Computed values

1. restructured bare (0001) surface of β-Si3N4 following adsorption of 5.3 hydrogen atoms per square nanometer, cell area 1.50 nm²: r2SCAN+rVV10 (remark: a rebuilt layer, which a real surface needn't reach) broken back-bond count per simulation cell 2
2. hydroxylated (0001) face of La2O3 in the hexagonal phase with an areal density of 10.0 OH per nm², band of the bend of OH bonded to two La (mixed with the bend of OH bonded to three La; one mode per cell) at the reacting site after the step O-H* + MoO2Cl2 → O-MoO2Cl* + HCl, simulation cell of 1.2 nm²: DFT-PBEsol (remark: not checked against measurements; one of several forms of this termination; the product may have lower forms; less sure, as it couples to atoms that were held) infrared intensity per cell for polarization perpendicular to the surface 0.1 km/mol
3. TiN(111) with a full monolayer of NH in the next-layer N positions, reaction N-H* + AlCl3 → N-AlCl2* + HCl (first ligand exchange), surface supercell of 0.93 nm²: transition-state theory on r2SCAN+rVV10 (remark: this method missed its lab check on barriers; the products lie above the transition state) log10 of the rate constant in s⁻¹ from the adsorbed state at 100 °C 1.4, log10 of the rate constant in s⁻¹ from the adsorbed state at 200 °C 3.8, log10 of the rate constant in s⁻¹ from the adsorbed state at 300 °C 5.3, log10 of the rate constant in s⁻¹ from the adsorbed state at 400 °C 6.4
4. F-terminated Ge(100)-(2×1) (one F per dimer atom), etch step (*Ge)2(*GeF)GeF + Cl2(g) → (*Ge)2GeClF + *GeClF (Cl2 breaking the Ge-Ge dimer bond), in-plane cell area of 1.28 nm²: rev-vdW-DF2//r2SCAN+rVV10 (remark: r2SCAN+rVV10 missed its lab check on barriers; a lower path may exist; a state is metallic, and so sensitive to the k-mesh) intrinsic activation barrier (referenced to the adsorbed reactants) 0.60 eV, transition-state energy relative to the separated reactants 0.36 eV, back-reaction barrier 3.52 eV, effective activation energy Ea,eff (greatest rise from any state to any later state) 0.60 eV
5. polar o-phase (Pca21) ZrO2 (011) film with 8 layers of metal ions and vacuum on both sides, polar along c, 1 N_O (positive face) and 1 F_O (negative face) per 38 Å² surface cell: r2SCAN on r2SCAN+rVV10 geometries (remark: not checked against measurements; the bare film is only metastable) energy change from the bare film (per pair of charges put on the faces, taking up HF and NH3 and giving off H2O, negative if favorable) 0.047 eV
6. arsenic-doped CdTe (F-43m) with a dopant concentration of 2.3×10²⁰ atoms/cm³ (1.56% of the tellurium replaced), periodic dopant array, charge state q = 0, cell fixed to the undoped r2SCAN+rVV10 lattice, no SOC: DFT (r2SCAN) (remark: the same calculation in HSE06 missed its lab check) rigid-band blue shift of the absorption edge of the undoped host at the same hole density 0.161 eV, rigid-band m*_opt of the dopant-free host at matched hole concentration 0.599 m0, unscreened intraband plasma energy ħω_p of the dopant-free host with the Fermi level rigidly shifted to the same hole density 0.721 eV
7. MoCp(CO)2(NO) adsorbed on Mo(321) precovered with 10.8 H per nm², A = 1.67 nm²: optB88-vdW//rev-vdW-DF2 (remark: the same calculation in rev-vdW-DF2 missed its lab check on clean surfaces; an adsorbed state may be short-lived) binding energy to the surface (negative if bound) -4.40 eV
8. α-Al2O3 (space group R-3c, No. 167), Cl_O-Zr_Al, charge-state-specific ground-state geometry: hybrid DFT (HSE06) (remark: the pair may not be bound; not checked against measurements) relaxation volume ΔV_rel of the +2 charge state, Fermi energy at the valence band edge 21.2 Å³, V_rel (q = +2, EF = CBM) 37.6 Å³, strain derivative of the defect formation energy, dE_f/dε, for biaxial tension in the (001) plane, q = +2, EF at the VBM -440 meV/%, lowest slope of formation energy vs. tensile strain among defect orientations, uniaxial stress along [100], charge +2, Fermi level at the valence band maximum -192 meV/%, maximum strain derivative of the defect formation energy over orientations, uniaxial tension along [100], charge state +2, Fermi level at the VBM -131 meV/%
9. V_O defect in the interface region of a-La2O3 on a-SiO2, 1.8 Å deep in a-La2O3, measured from interface 1: HISS (remark: one site in one model; a metastable level in HSE06; the glass itself may hold the carrier; the defect moves or rebonds away from this site; a nearby site is lower; a lower state of another sort isn't counted; a lower structure may be missing; the same calculation in HSE06 missed its lab check) (+2/+1) charge transition level above the VBM of amorphous La2O3 5.04 eV
10. a-In-Zn-O (cation ratio In:Zn = 2:1), Zn atom (bonded to 3 O; 3.83 Å from the defect) at an O vacancy (charge 0; the missing O was bonded to 3 In; nearest metals In at 1.6 Å, In at 2.0 Å, In at 2.1 Å, Zn at 3.6 Å and Zn at 3.6 Å): LAK on r2SCAN geometries (remark: such values missed their lab check; a learned potential made the glass) C_Q(⁶⁷Zn) 47.9 MHz
11. metal-ferroelectric-metal stack of (001)-oriented P4mm KNbO3 and Fe(001) electrodes at zero bias, thickness 17 cation planes, terminated by NbO2, body-centered cubic iron strained to match the ferroelectric, abrupt junctions, single-domain state: LDA on r2SCAN+rVV10 geometries (remark: the same calculation in HSE06 missed its lab check; sensitive to the k-mesh; carriers spilled into the film in r2SCAN+rVV10, so barriers and fields reflect a pinned band edge, not the interface) n-type Schottky barrier with polarisation pointing away from the interface 0.19 eV, electron SBH at the interface on the head side of the polarization vector -0.41 eV, hole Schottky barrier height with polarization pointing away from the interface 1.32 eV, EF − EV at the interface that the polarisation points towards 1.92 eV
12. HfO2 (space group Pca21), Mg on Hf's site next to Ta on Hf's site, charge -2, spin 1/2, about C1 symmetry, nucleus: Hf with 7 O at 1.98 to 2.27 Å, 3.88 Å from the atom with the most spin: DD-PBE0 on HSE06 geometries (remark: hardly checked against measurements for such a metal; the electron may be partly the host's own; the isotropic part lacks core polarization) ¹⁷⁷Hf isotropic hyperfine parameter a_iso 6.25 MHz, ¹⁷⁷Hf dipolar HFC A_dip (A∥ = A_iso + 2A_dip) 0.50 MHz
13. aqueous etch step in which water breaks the Si-O bond of the Ga-silicate cluster SiF3-OGa(OH)2(H2O) with the aid of H3PO4, with 3 extra explicit water molecules and 1 M etchant, via an associative route: LC-ωPBE-D3(BJ)/SMD//B3LYP-D4 (remark: this method missed its lab check; the vibrations don't confirm a saddle; the metal has fewer neighbors than in many solids, so may react far more easily than its film; the metal may hold too few waters; forms with a further bridge, which can be much lower, were left out) ΔG‡ at 25 °C (maximum rise in G from the reactants or any prior on- or off-path minimum) 38.2 kJ mol⁻¹, common logarithm of the transition-state theory (TST) rate per bond per second in 1 molar etchant at 25 °C 6.1
14. a-In-Zn-O (cation ratio In:Zn = 1:2), O atom (bonded to 2 In and 2 Zn; to 2 In and 3 Zn without the defect; 2.68 Å from the defect) at interstitial H (charge -1; as a hydroxyl; nearest metals Zn at 2.4 Å, Zn at 2.5 Å, In at 2.9 Å, Zn at 3.0 Å and In at 3.1 Å): DFT (r2SCAN) (remark: such values missed their lab check; a learned potential made the glass; it may ionize in a larger cell; metals trap two of the electrons, and in HSE06 such forms are almost never as stable as charge +1; includes a lasting rearrangement of the glass) C_Q (e²qQ/h) of ¹⁷O 1.28 MHz, asymmetry parameter η of the electric field gradient tensor 0.71
15. the reaction SiH2Cl2* → SiHCl2* + H* on Si-terminated MnP-type RhSi(011) (axes b < a < c) precovered with 12.6 Si per nm², 1.58 nm² cell: RPBE//rev-vdW-DF2 (remark: the search may have missed a lower arrangement of the layer; it binds differently on the clean surface) difference in gas-referenced transition-state energy between the covered and clean surfaces (covered − clean) 0.58 eV
16. surface reaction cyclo[CH(CH2CH3)CH2CH2CH2CH2](ads) → cyclo[C(CH2CH3)CH2CH2CH2CH2](ads) + H(ads) on CoSi2(110) with mixed Co/Si termination: RPBE//rev-vdW-DF2 (remark: not checked against measurements) energy of reaction with all species adsorbed separately 0.78 eV
17. Ru(0001), with a full layer of H in fcc hollows, recoil ejection of RuH from the surface, kick along the outward normal to the entire RuH group with the ligands it shares with neighbours, 9 Ru–Ru, 2 Ru–H and 2 H–Ru surface bonds, Ru 1.04 Å beneath the top atom, cell area 1.01 nm², 0 K: DFT (r2SCAN) mean length of its Ru-Ru bonds to the surface before the kick 2.67 angstrom, mean ruthenium-hydrogen bond length to the surface before the kick 1.87 angstrom, mean hydrogen-ruthenium bond length to the surface before the kick 1.87 angstrom, r(Ru–H) within the group, before the kick 1.87 angstrom, total QTAIM charge of the group prior to recoil -0.04 e, Bader partial charge on the recoil ruthenium atom before it is kicked 0.18 e
18. oxidative addition CoH(PF3)3(g) + SiH2Cl2(g) → CoH2(SiHCl2)(PF3)3(g): ωB97X-D3(BJ) q(Co) (Hirshfeld, reactant 1) -0.18 e, separation between the Si and H atoms of the second reactant's reacting bond 1.47 angstrom, second-reactant Mayer bond order for the Si–H bond that undergoes reaction 0.94, Hirshfeld atomic charge q(Si) in the second reactant 0.35 e
19. GaSe-prototype InTe (one layer) over a polar α-In2Se3-prototype Ga2Se3 monolayer, √3×√3 on 2×2 cells, rotated by 30°, the polar layer strained to fit, the polar layer's dipole towards GaSe-type InTe, which lies on its fourfold side: rev-vdW-DF2 (remark: not checked against measurements; sensitive to the choice of valence shells) interlayer cohesive energy 12.50 meV/Å^2, d_int (distance between the layers' facing atomic planes) 3.590 angstrom
20. amorphous 5:1:6 indium-gallium-zinc oxide, Zn atom (bonded to 4 O; 3.58 Å from the defect) at interstitial H (charge -1; as a hydroxyl; nearest metals Zn at 2.4 Å, Zn at 2.4 Å, Zn at 2.4 Å, Ga at 2.6 Å and In at 2.7 Å): HSE06 on r2SCAN geometries (remark: such values missed their lab check; a learned potential made the glass; it may ionize in a larger cell; metals trap two of the electrons, and in HSE06 such forms are almost never as stable as charge +1; includes a lasting rearrangement of the glass) C_Q(⁶⁷Zn) 16.9 MHz
21. Cl substituted for Si at the coincidence heterointerface between (110)-oriented tetragonal MoSi2 and (110)-oriented bcc Ta, area per solute 1.06 nm², surface cell ratio 3:7, relative rotation 24.7°, residual Ta strain 1.4% / -3.1%: RPBE (remark: not checked against measurements; an idealized interface, with no sites tried inside the Ta) segregation energy at the most stable site, relative to a substitutional site in bulk MoSi2 (negative = favorable segregation) -1.17 eV
22. (110)-oriented silicon with hydrogen surface termination outside the reaction site, band of the Si-H stretch of SiH3 bonded to Ge (one mode per cell) at the reacting site after the step Si2H6(g) → SiH3* + SiH3* (at two bonded surface atoms (bare Si and bare Ge)), simulation cell of 1.3 nm²: DFT-PBEsol (remark: not checked against measurements; the product may have lower forms) infrared intensity per cell for polarization perpendicular to the surface 0.2 km/mol
23. fluorinated anatase TiO2(001), with 4.7 terminal F per nm², etch step HF(g) → F (on 1 Ti) + H (on 1 O), with the surface's Ti-F formed (HF splitting its H-F bond, starting over Ti and O), 1.28 nm² cell: r2SCAN+rVV10 (remark: not checked against measurements) ΔE‡ relative to the adsorbed state 0.02 eV, transition-state energy relative to the separated reactants -0.33 eV, transition-state energy relative to the final state, ETS − EFS 0.58 eV, max_(i<j) (Ej − Ei) along the reaction path 0.02 eV
24. Cr-doped Σ11 (113)[1-10] symmetric tilt grain boundary in fcc Rh, 1 solute atom per 0.84 nm²: DFT (r2SCAN) (remark: not checked against measurements) FS segregation energy with the solute in its most stable site on either fracture surface, substitutional site in bulk Rh as zero (negative = bound) -0.12 eV